CsSrF3 (space group Pm-3m); r²SCAN; energy offset between the first and second valence bands 0.00 eV
Rb₂KPdO₂ (space group Pnnm); r2SCAN+rVV10; mean atomic volume 23.3 Å³/atom
Zn₂Cr₃O₈ (space group P1̄); r2SCAN+U; single-crystal elastic constant C11 310 GPa; single-crystal elastic constant C12 120 GPa; single-crystal elastic constant C13 99.7 GPa; single-crystal elastic constant C22 335 GPa; single-crystal elastic constant C23 100 GPa; single-crystal elastic constant C33 217 GPa
Rb₄GeSiSe₆ (space group Cm); r2SCAN+rVV10; energy offset between the first and second valence bands 0.07 eV
BaTiTe₃ (space group C222₁); r2SCAN+rVV10; real part of the dielectric function at 633 nm 7.3; imaginary permittivity ε″ at 633 nm 9.0
La₅Sn₂Sb (space group I4/mcm); r²SCAN; size of the spin moment per lanthanum atom with spin-orbit interaction included 0.31 μB; net spin magnetic moment including spin–orbit interaction 3.66 μB per formula unit
C₉H₆CrO₃ (space group P2₁/m); r2SCAN+rVV10 shifted to the HSE06 gap; RI (long-wavelength limit) 1.92; ε_∞ 3.70; n(589 nm) 2.00; long-wavelength birefringence 0.103; optical birefringence at 589 nm 0.148; reciprocal dispersive power 17
CrNi2Zn (space group P4/mmm); r²SCAN; average Bader charge of Cr 0.66 e; average Bader charge of Ni -0.42 e; average Bader charge of Zn 0.19 e
La₃NiC₄ (space group C2/m); r²SCAN; single-crystal elastic constant C46 10.5 GPa
La₃Pt₃Bi₄ (space group I4̄3d); r2SCAN+rVV10; imaginary part of the interband dielectric function at 3 eV 16; imaginary part of the interband dielectric function at 5 eV 10
Rb2NaAl3F12 (space group R-3m); r²SCAN; energy offset between the first and second valence bands 0.00 eV
Cr₂CoC (space group Pnma); r²SCAN; shortest Co–C bond length 1.88 Å; shortest Cr–C bond length 2.10 Å
MnGaAlO₄ (space group Cmcm); HSE06; largest magnitude of the magnetisation integrated over one Mn-centred atomic sphere 4.28 μB
BaPbO₃ (space group Imma); r²SCAN; Ba 5p orbital occupancy per atom 5.9; occupied Ba 5p band centre relative to the VBM -10.36 eV; Pb 6s orbital occupancy per atom 0.9; occupied Pb 6s band centre relative to the VBM -6.82 eV; Pb 6p orbital occupancy per atom 0.9; occupied Pb 6p band centre relative to the VBM -3.12 eV
Ho₆FeBi₂ (space group P6̄2m); r2SCAN+rVV10 (remark: 4f levels left out); DOS at the Fermi level (SOC included) 0.67 per eV per atom
KCaNpBr6 (space group P-31c); r2SCAN+rVV10 shifted to the HSE06 gap; direct optical absorption onset E_onset at 1 μm⁻¹ 4.80 eV; theoretical optical absorption onset relative to E_g 0.95 eV; direct optical absorption onset E_onset at 10 μm⁻¹ 5.13 eV; linear absorption coefficient (direct transitions, 589 nm) 0.00 per μm; maximum theoretical PV efficiency for a 0.5-micrometer-thick absorber (direct absorption only) 0.0 %
BaZn3Sn3 (space group R-3m); r²SCAN; imaginary part of the interband dielectric function at 0.5 eV 93; imaginary part of the interband dielectric function at 0.75 eV 48; imaginary part of the interband dielectric function at 1 eV 27; imaginary part of the interband dielectric function at 1.25 eV 21; imaginary part of the interband dielectric function at 1.5 eV 20; imaginary part of the interband dielectric function at 2 eV 21
PtGe2Te2S2 (space group C2/m); r2SCAN+rVV10; theoretical E_gap 0.27 eV
KIn₂Br₃ (space group I4/mmm); r2SCAN+rVV10 shifted to the HSE06 gap; ordinary-ray index of refraction at a wavelength of 589 nm 2.58; refractive index for 589 nm light polarised parallel to the c-axis 2.33
HfTaW (space group Imma); r²SCAN; E_form -0.07 eV/atom
Rb₄KReO₆ (space group C2/m); HSE06; theoretical direct gap E_g^dir 3.75 eV; theoretical band gap with SOC 3.65 eV; theoretical E_g^dir (with SOC) 3.69 eV
CsRbNa₂Br₄ (space group P2/m); r2SCAN+rVV10; shortest Na–Br bond length 3.00 Å; shortest Rb–Br bond length 3.42 Å; shortest Cs–Br bond length 3.48 Å
Pd₂Pt₉Cu (space group P4/mmm); r²SCAN; magnetic moment on the palladium atom 0.10 μB
EuMgCdAs₂ (space group P3m1); r²SCAN; normalized first moment of the occupied As 4s projected density of states about E_F -11.62 eV; As 4p orbital occupancy per atom 4.5; normalized first moment of the occupied As 4p projected density of states about E_F -3.33 eV
Bi₂CuScS₅ (space group Cmc2₁); r2SCAN shifted to the HSE06 gap+SOC; theoretical optical absorption onset relative to E_g 0.21 eV; direct optical absorption onset E_onset at 10 μm⁻¹ 2.25 eV; linear absorption coefficient (direct transitions, 589 nm) 7.7 per μm; maximum theoretical PV efficiency for a 0.5-micrometer-thick absorber (direct absorption only) 27.4 %
AmGeO (space group R-3m); HSE06; theoretical E_gap 1.14 eV
TiPtZn (space group Cmcm); r²SCAN; CIELAB lightness 78; a* coordinate in CIELAB color space -1; color parameter b* 5; colour coordinate C* (CIELAB) 5
Sr₂PdCu₃Ga₄ (space group P4̄m2); r²SCAN; CIELAB lightness 89; a* coordinate in CIELAB color space 0.00; color parameter b* 8; colour coordinate C* (CIELAB) 8
BaSr₂Al₄ (space group Immm); r²SCAN; imaginary part of the interband dielectric function at 3 eV 8.7; imaginary part of the interband dielectric function at 5 eV 4.5
YAu₃Ga (space group Pnma); r²SCAN; average Bader charge of Y 1.84 e; average Bader charge of Au -0.75 e; average Bader charge of Ga 0.42 e
C₂H₁₄N₆O₆P₂Zn (space group Fdd2); r2SCAN+rVV10; average Bader charge of Zn 1.39 e; average Bader charge of C 1.85 e; average Bader charge of P 3.66 e; average Bader charge of O -1.53 e; average Bader charge of N -1.33 e; average Bader charge of H 0.34 e
LaIn8 (space group I4/mmm); r²SCAN; spectral width of the hyperbolic regime 0.00 eV; mean imaginary part of the interband dielectric function from 800 to 2500 nm 89